Q: What does DFT-PBEsol give for a F atom occupying an O lattice site in rutile ruthenium dioxide (1 in every 16 substituted)?
A: The lattice constant a is 4.480 Å, the lattice constant c is 3.104 Å, the mean distance from the doped site to its 3 nearest neighbours is 2.081 Å and the change in volume per atom is 0.950 %.

Task: estimate the DFT (r2SCAN) result for HfZr3Nb2N6 in #187.
Answer: lattice constant a 3.097 Å and lattice constant c 16.57 Å